Computed values

compound & case & theory & remark & result \\
\hline
amorphous In-Ga-Zn oxide (In:Ga:Zn = 1:1:2) & Zn atom (neighbours O at 1.94, 1.97 and 2.06 Å; H at 1.85 Å; nearest metal In at 2.97 Å; 1.85 Å from the defect) at an O vacancy holding one H (charge -1; as H on metal; the missing O was bonded to 2 In and 2 Zn; nearest metals Zn at 1.7 Å, Zn at 2.0 Å, In at 2.1 Å, In at 2.1 Å and In at 3.1 Å) & r²SCAN ΔSCF & not checked against measurements; a learned potential made the glass; it may ionize in a larger cell; metals trap two of the electrons, and in HSE06 such forms are almost never as stable as charge +1; without the cell's charged background, about 0.2 eV higher per unit of positive charge & Zn 2p XPS binding energy shift vs. the mean over Zn atoms in the defect-free film 0.59 eV \\
amorphous InZnO_x (In/Zn = 1/2) & Zn atom (with a share of the trapped electrons; neighbours O at 1.97, 2.03 and 2.06 Å; nearest metal In at 2.64 Å; 1.96 Å from the defect) at an O vacancy with one H 4.2 Å away (charge -1; as H on metal; the missing O was bonded to 2 In and 2 Zn; the metals nearest to the vacant site are In at 1.6 Å, Zn at 2.0 Å, Zn at 2.5 Å, In at 3.1 Å and Zn at 3.3 Å) & r²SCAN ΔSCF & not checked against measurements; a learned potential made the glass; it may ionize in a larger cell; metals trap two of the electrons, and in HSE06 such forms are almost never as stable as charge +1; without the cell's charged background, about 0.2 eV higher per unit of positive charge & Zn 2p XPS binding energy shift vs. the mean over Zn atoms in the defect-free film 0.00 eV \\
sphalerite ZnSe & point defect V$_\text{Se}$, charge +2, atom: Zn with 3 Se at 2.37 Å, 3.1 Å from the defect & r²SCAN ΔSCF & such values missed their lab check, which had only other elements & E$_{B}$(Zn 2p) − E$_{B}$(Zn 2p, perfect crystal) 1.20 eV; initial-state term of ΔE$_{B}$(Zn 2p) (defective minus perfect crystal) 1.15 eV; final-state relaxation contribution to the Zn 2p BE shift from the perfect-lattice value 0.05 eV \\
amorphous InZnO_x (In/Zn = 2/1) & Zn atom (neighbours O at 1.89, 1.89, 1.91 and 2.47 Å; nearest metal Zn at 3.02 Å), defect-free, melt-quenched sample 3 & HSE06 ΔSCF on r²SCAN geometries & not checked against measurements; a learned potential made the glass & Zn 2p XPS binding energy shift vs. the mean over Zn atoms in the defect-free film 0.54 eV \\